Simulation summary

Calculations on Ga5N4As (space group R3m) with GGA-PBEsol yield a lowest optical-branch frequency at the BZ center (negative for an imaginary mode) of 41.01 1/cm.

Calculations on trigonal TaHfInC (space group P-3m1) with MACE-MPA-0 (machine-learned potential) yield a lowest optical-branch frequency at the BZ center (negative for an imaginary mode) of 46.77 1/cm.

Calculations on triclinic SnHfSiGeO7 (space group P1) with HSE yield a lowest optical-branch frequency at the BZ center (negative for an imaginary mode) of 60.89 1/cm.

Calculations on monoclinic As2Se3 (arsenic selenide) (space group C2/m) (-1.5% [100] uniaxial strain) with r2SCAN+D3(BJ) yield a lowest optical-branch frequency at the BZ center (negative for an imaginary mode) of 46.13 1/cm.

Calculations on 1T-hafnium ditelluride (under 0.5 GPa) with r2SCAN+D3(BJ) yield a lowest optical-branch frequency at the BZ center (negative for an imaginary mode) of 96.75 1/cm.

With PBEsol0, we obtain for B3 zinc(II) oxide (+1.2% [001] uniaxial strain) a lowest optical-branch frequency at the BZ center (negative for an imaginary mode) of 403.1 1/cm.

With HSE12, we obtain for orthorhombic BaSrIn4S4Se4 (space group C222) (under 4 GPa) a lowest optical-branch frequency at the BZ center (negative for an imaginary mode) of 40.38 1/cm.

Calculations on monoclinic Tl2BaSn2Te4 (space group C2/m) (+1.5% [010] uniaxial strain) with r²SCAN yield a lowest optical-branch frequency at the BZ center (negative for an imaginary mode) of 17.13 1/cm.

With PET-OMat-S (machine-learned potential), we obtain for tetragonal Ga4SnSb2Te (space group I-42m) (under 4 GPa) a lowest optical-branch frequency at the BZ center (negative for an imaginary mode) of 35.69 1/cm.

Calculations on orthorhombic ScNbO4 (scandium niobate) (space group Cmc2_1) ((001) plane strained biaxially by +1.6%) with GGA-PBEsol yield a lowest optical-branch frequency at the BZ center (negative for an imaginary mode) of -52.40 1/cm.

Calculations on tetragonal Sc2PtPd (space group P4/mmm) with HSE yield a lowest optical-branch frequency at the BZ center (negative for an imaginary mode) of 83.48 1/cm.

Calculations on Ga7P2N2Sb3 (space group R3m) with GGA-PBEsol yield a lowest optical-branch frequency at the BZ center (negative for an imaginary mode) of 27.53 1/cm.

With GGA-PBEsol, we obtain for monoclinic Ag2PbO2 (silver plumbite) (space group C2/c) a lowest optical-branch frequency at the BZ center (negative for an imaginary mode) of 38.23 1/cm, a mean clamped-ion dielectric constant of 8.292 and a n_avg (long-wavelength limit, mean over directions) of 2.880.

Calculations on tetragonal SrPdCuGe2 (space group I-4m2) (under 12 GPa) with r²SCAN yield a lowest optical-branch frequency at the BZ center (negative for an imaginary mode) of 64.88 1/cm.

Calculations on cubic Ti7Ge (space group Pm-3) (constrained to the V7Ge lattice) with PET-OMat-S (machine-learned potential) yield a lowest optical-branch frequency at the BZ center (negative for an imaginary mode) of 140.4 1/cm.

With GGA-PBEsol, we obtain for trigonal MgPdInSn (space group P3m1) a lowest optical-branch frequency at the BZ center (negative for an imaginary mode) of 82.53 1/cm, an e-ph resistivity at 300 K (I ∥ ab) of 12.29 uOhm cm, an e-ph resistivity at 300 K (I ∥ c) of 17.78 uOhm cm, a λe-ph of 0.408 and an electron MFP at 300 K of 10.54 nm.